r2SCAN meta-GGA run on MgAl2S4 (Fd-3m) finished: G-modulus = 40 GPa, elastic modulus = 103 GPa
r²SCAN, with PBEsol+U's ε∞ run on FeAs2S4 (Pnma, no. 62) finished: static k value = 17
r²SCAN+rVV10 run on cesium tin iodide (Cs3Sn2I7) (I4/mmm, no. 139) finished: electron DOS mass = 0.75 m_e, DOS effective mass m_d* for holes = 0.36 m_e, smallest splitting between the lowest and next conduction bands near the conduction band minimum = 0.00 eV, smallest principal value of the conduction-band effective mass tensor = 0.13 m_e, effective electron mass m_n* in the direction of largest mass = 12.71 m_e, energy separation between the CBM and the opposite-spin conduction band edge = 0.00 eV
r²SCANh, of the electrons alone, at long wavelengths run on CaBiTaO5 (P21) finished: refractive index = 2.121, birefringence δ = 0.113
r2SCAN meta-GGA run on Sc3N2S (P-3m1, no. 164) finished: K_0 = 165 GPa
r²SCAN+D4 run on orthorhombic zinc silicon nitride (Pna21, no. 33) finished: cell volume per atom = 10 A^3/atom
Boltzmann equation in the hybrid HSE06 run on Y2CTe (R-3m, no. 166), temperature: 300 (remark: without scattering by electrons; metallic, and in good metals electrons carry most of the heat; the lattice part leaves out scattering by electrons, so may be too high) finished: average lattice thermal conductivity at 300 K (HSE06) = 5.95 W/m-K, HSE06-BTE phonon thermal conductivity at 300 K, minimised over all directions = 5.33 W/m-K, lattice thermal conductivity anisotropy ratio κ_max/κ_min at 300 K (BTE, HSE06) = 1.35
r2SCAN meta-GGA run on intermetallic Li3MgGa2 (C2/m, no. 12) finished: total magnetic moment per atom = 0.0 Bohr magnetons per atom